Calculated properties

Task: estimate the r2SCAN result for orthorhombic LaPd2Si (lanthanum palladium silicide) (Pnma, no. 62).
Answer: E_f -0.94 eV atom⁻¹

Q: What does PBEsol give for Si: silicon with 3 P added and 4 Si removed, in charge state +1, structure 30b46e?
A: The energy change from the start is -0.12 eV.

Q: What does r2SCAN+rVV10 give for monoclinic InZrF7 (indium zirconium fluoride) (P2_1, no. 4)?
A: The magnetic moment is 0.00 μB per atom.

Q: What does PBE give for TaW (B2) with W richness of 0.4?
A: The mean surface energy ⟨γ⟩ is 2.59 J/m², the workfunction spread is 450 meV and the mean surface stress τ is 1.59 N/m.

Task: estimate the HSE06 result for cubic K3BiSe3 (potassium bismuth selenide) (P2_13, no. 198).
Answer: calculated VBM–CBM gap 2.86 eV

Experimentally, AgAlSe2 (chalcopyrite, I-42d) has a density of 5.07 g/cm³ (X-ray).
Task: estimate the r2SCAN+rVV10 result for AgAlSe2 (P3m1).
Answer: ρ 5.76 g/cm³, energy relative to the most stable decomposition products 74 meV/atom and cohesive energy (E_coh) 3.72 eV atom⁻¹

Task: estimate the PBEsol result for HfO2: polar orthorhombic HfO2 with 2 O, 1 Zr and 2 H added, and 1 Hf removed, in charge state +2, structure 608dba.
Answer: energy change from the start -0.15 eV

Task: estimate the r2SCAN+rVV10 result for BaSnPoO6 (P312).
Answer: cell volume per atom 16.5 Å³/atom

Task: estimate the r2SCAN+rVV10 result for tetragonal Zr3S4 (zirconium sulfide) (I4/mmm, no. 139).
Answer: magnetic moment 0.00 μB per atom

Task: estimate the PBE result for the (105) facet of tetragonal Ir2AlB2 (iridium aluminum boride) (I4/mmm, no. 139).
Answer: E_surf 1.82 J/m²

Task: estimate the r2SCAN result for monoclinic Fe2La2Si2C (C2/m, no. 12).
Answer: cell volume per atom 18.4 Å³/atom

Q: What does r2SCAN+rVV10 give for monoclinic Ba4Ge4H (P2_1/m, no. 11)?
A: The cell volume per atom is 29.4 Å³/atom.

Q: What does r2SCAN give for cubic CaMg intermetallic (Pm-3m, no. 221)?
A: The cell volume per atom is 31.3 Å³/atom.

Q: What does r2SCAN+rVV10 give for triclinic CsCu2ScBr6 (cesium copper scandium bromide) (P-1, no. 2)?
A: The calculated VBM–CBM gap is 2.19 eV.

Task: estimate the PBE result for the (001) surface of SrIr2Si2 (I4/mmm) (another cut).
Answer: E_surf 1.06 J/m²

Q: What does r2SCAN give for the (112) surface of LaGaGe (I41md)?
A: The E_surf is 0.79 J/m².